Calculated properties

Formula & Symmetry & System & Method & Remark & Result \\
\hline
amorphous InGaO_x (In/Ga = 1/5) & - & O atom (bonded to 2 In and 2 Ga; 3.99 Å from the defect) at an O vacancy (charge 0; the missing O was bonded to 3 Ga; nearest metals Ga at 1.9 Å, Ga at 2.2 Å, Ga at 2.4 Å, Ga at 2.6 Å and Ga at 3.9 Å) & LAK on r2SCAN geometries & such values missed their lab check; a learned potential made the glass & oxygen-17 quadrupolar coupling C_Q 1.86 MHz \\
amorphous In2O3 & - & O atom (bonded to 4 In; 2.58 Å from the defect) at an O vacancy (charge 0; the missing O was bonded to 4 In; nearest metals In at 1.8 Å, In at 1.9 Å, In at 2.2 Å, In at 2.9 Å and In at 3.5 Å) & HSE06 on r2SCAN geometries & such values missed their lab check; a learned potential made the glass; it may ionize in a larger cell & oxygen-17 quadrupolar coupling C_Q 3.16 MHz \\
α-In$_2$Se$_3$-type monolayer of AlInSSe$_2$ with Se-Al-S-In-Se stacking from the bottom & - & the polar form is the one with its fourfold metal below, in a form with sixfold metals and the middle anion off-centre, on its own relaxed lattice & GGA-PBEsol & not checked against measurements & E − E$_{polar}$ 129.54 meV per 5-atom cell \\
CdMg$_3$Te$_4$ & No. 215 & P$_{Te}$ center, an ordered alloy, in the growth that favours it most, with chemical potentials relative to the elements of -0.19 eV for P and -0.83 eV for Te & r2SCAN+rVV10 with HSE06 band edges & not checked against measurements & E$_{form}$ at the VBM (q = +3) 1.80 eV; E$_{form}$ at the VBM (q = +1) 1.29 eV; E$_{form}$ at the VBM (q = -1) 2.16 eV; defect formation energy with E$_F$ halfway between the VBM and CBM 0.79 eV \\
baddeleyite (O$_2$Zr) & - & Bi$_{Zr}$ center, net spin 0 μB at charge +1 and 1 μB at charge 0 & HSE & one charge is never the lowest (negative U); the host also self-traps holes; such energies were too low in their lab check & vertical optical emission energy, defect to valence band, charge 0 before capture 1.08 eV; vertical excitation energy from the VBM to the defect level, initial charge state +1 3.24 eV \\
Pr-doped tetragonal (P42/nmc) Hf$_{0.5}$Zr$_{0.5}$O$_2$ with Pr on 12.5% of cation sites and compensating vacancies on 3.12% of O sites & - & stress-free, one quasi-random Hf14Zr14Pr4O62 cell & r2SCAN+rVV10 & the tetragonal cell is distorted, and is tetragonal only on average & Pr effective coordination number 7.7; mean bond distance of Pr to its bonded neighbours 2.411 angstrom; Hf effective coordination number 6.6; mean bond distance of Hf to its bonded neighbours 2.137 angstrom; Zr effective coordination number 7.0; mean bond distance of Zr to its bonded neighbours 2.163 angstrom \\
aqueous conversion of [Cu(C4H4O4)(H2O)2]⁻ (seesaw, singlet, ligand bound by 2 carboxyl O) to [Cu(C4H4O4)(H2O)2]⁻ (T-shaped, singlet, ligand bound by 1 carboxyl O) & - & ligand, in any protonation state: succinate & ωB97M-V/SMD//B3LYP-D4 with 12 explicit outer waters and a learned potential's vibrations & not checked against measurements; unsure by about 10 kJ/mol & standard Gibbs free energy change at 25 °C 11.0 kJ/mol \\
clean ($\bar{1}$11)-oriented monoclinic HfO$_2$ surface & - & F atom (in F5W; bonded to W; 1.9 Å above the adsorbate-free surface's top heavy atom; one of 2 alike) of the adsorbed product of the step WF6 → WF5* + F*, coverage 0.76 per nm² & HSE06 ΔSCF on r2SCAN+rVV10 geometries & not checked against measurements; the product may have lower forms; less sure, as electrons probably drifted into a level that the hole pulls down & chemical shift ΔE$_b$ of the fluorine 1s binding energy relative to fluorine bonded to tungsten in WF$_6$ vapour -2.85 eV \\